Computed values

formula; symmetry; case; functional; result
2H-WSe2; P63/mmc; N on Se's site, 2H polytype, at the measured lattice, charge 0, C3v symmetry, local vibrational mode: the 3rd highest of 3, mostly of atoms other than the defect's N, in a phonon gap; r2SCAN; "share of the mode's kinetic energy (on a W 2.00 Å from the defect's N, the higher in share of 2 such) 0.22; share of the mode's kinetic energy (on a W 2.00 Å from the defect's N, the lower in share of 2 such) 0.22; share of the mode's kinetic energy (on a W 2.01 Å from the defect's N) 0.20"
wurtzite GaN; -; In–Be defect pair (In_{Ga}–Be_{i}), charge +2, Cs symmetry, local vibrational mode: the 2nd highest of 5; r2SCAN; "share of the mode's kinetic energy (on the defect's Be) 0.60; share of the mode's kinetic energy (on an N 1.67 Å from the defect's Be) 0.13; share of the mode's kinetic energy (on an N 1.68 Å from the defect's Be) 0.12; angle of the motion from the c axis (for the defect's Be) 90 degrees"
diamond (C); -; C interstitial (C_{i}), charge +1, D2 but nearly D2d symmetry, local vibrational mode: the highest of 2, mainly a stretch of C-C; r2SCAN; "share of the mode's kinetic energy (on the defect's C) 0.50; share of the mode's kinetic energy (on a C 1.28 Å from the defect's C) 0.49; angle of the motion from a ⟨100⟩ direction (for the defect's C) 2 degrees"
wurtzite AlN; -; Be–Si defect pair (BeAl–SiAl), charge 0, C1 symmetry, local vibrational mode: the highest of 2, mostly of atoms other than the defect's Si and Be, in a phonon gap; r2SCAN; "share of the mode's kinetic energy (on an N 1.78 Å from the defect's Si) 0.16; share of the mode's kinetic energy (on an N 1.80 Å from the defect's Si) 0.16; share of the mode's kinetic energy (on an N 1.79 Å from the defect's Si) 0.06; share of the mode's kinetic energy (on the defect's Be) 0.03"